First-principles data

Tl3MnCl5 [I4/mcm] was studied in r2SCAN+U+rVV10, where its conduction-band effective mass equals 1.10 m₀. Within DFT-r2SCAN, Cs4PoO5 [I4] is found to have a conduction-band effective mass of 0.95 m₀. CsKZnSn [P21/m] was studied in DFT-r2SCAN, where its conduction-band effective mass equals 0.96 m₀. Within DFT-r2SCAN, Tl2U3O8(TeO3)2 [P-1] is found to have a conduction-band effective mass of 39.00 m₀. Within DFT-r2SCAN, GaAmTeO6 [P-31c] is found to have a conduction-band effective mass of 14.00 m₀. Within r2SCAN+U, VO2 [C2/c] is found to have a conduction-band effective mass of 4.00 m₀. Cd2Mn(PO4)2 [P-1] was studied in r2SCAN+U, where its conduction-band effective mass equals 0.44 m₀. CsCuCo2Cl8 [R-3] was studied in r2SCAN+U+rVV10, where its conduction-band effective mass equals 4.50 m₀.